Lu1.8In0.2Si2O7 [C2/m], random alloy
functional: DFT (r2SCAN)
volume: 12.5 Å³/atom

defect chalcopyrite Al₂CdTe₄, Al-on-Cd antisite (Al_Cd)
functional: r2SCAN+rVV10 with HSE06 band edges
transition level above valence band (+1/-1): 2.22 eV
transition level below conduction band (+1/-1): 0.35 eV

Cu₂Cd₀.₇₅Fe₀.₂₅GeSe₄ [I4̄2m, #121], random solid solution
functional: DFT (r2SCAN)
mixing energy: 2.0 meV/atom
interaction parameter: 0.083 eV per shared site
density: 5.61 g/cm³
volume above Vegard's law: 0.0 %

AlH₂P₃O₁₀·2H₂O [P2/c, #13], (100) surface, outermost layer H, subsurface H and 2 O, from the bulk band edges
functional: hybrid DFT (HSE06)
ionization energy: 9.18 eV